DFT results

Formula & System & Method & Remark & Correlation energy U [eV] \\
\hline
low-density amorphous InGaZnO$_{4}$ (5.24 g/cm³) with one O atom replaced by N & O site, first coordination shell in the undefected structure: 2 Ga (1.81, 1.86 Å) + 1 Zn (2.00 Å) & HISS & a learned potential made the glass; not checked against measurements, and a related check on crystals missed; a single hole may be bound too weakly; one site in one model; includes a lasting rearrangement of the glass & 1.90 \\